With r2SCAN, we obtain for Co$_{2}$TiGa [P4/mmm, #123] a plasma energy ħω_p of 3.53 eV, a root mean square (RMS) electron velocity on the Fermi surface of 4.66 ×10⁵ m/s, a ρλ of 19.2 ×10⁻¹⁶ Ω m², a minimum plasma frequency of 3.49 eV, a maximum Drude plasma frequency of 3.55 eV and a resistivity scaling figure of merit ρλ for the best axis of 18.7 ×10⁻¹⁶ Ω m².
With r²SCAN+rVV10, we obtain for BaLa$_{5}$S$_{6}$ [C2/m, #12] a plasma energy ħω_p of 4.57 eV, a root mean square (RMS) electron velocity on the Fermi surface of 6.54 ×10⁵ m/s, a ρλ of 16.0 ×10⁻¹⁶ Ω m², a minimum plasma frequency of 4.42 eV, a maximum Drude plasma frequency of 4.77 eV and a resistivity scaling figure of merit ρλ for the best axis of 14.7 ×10⁻¹⁶ Ω m².
Calculations on Y$_{6}$NiCu$_{2}$ [Immm, #71] with r2SCAN yield a plasma energy ħω_p of 1.79 eV, a root mean square (RMS) electron velocity on the Fermi surface of 1.86 ×10⁵ m/s, a ρλ of 30.9 ×10⁻¹⁶ Ω m², a minimum plasma frequency of 1.47 eV, a maximum Drude plasma frequency of 1.98 eV and a resistivity scaling figure of merit ρλ for the best axis of 26.9 ×10⁻¹⁶ Ω m².
Calculations on Sr2Pt4AgGe3 [P-4m2] with r2SCAN yield a plasma energy ħω_p of 4.50 eV, a root mean square (RMS) electron velocity on the Fermi surface of 5.86 ×10⁵ m/s, a ρλ of 14.6 ×10⁻¹⁶ Ω m², a minimum plasma frequency of 3.64 eV, a maximum Drude plasma frequency of 4.88 eV and a resistivity scaling figure of merit ρλ for the best axis of 12.2 ×10⁻¹⁶ Ω m².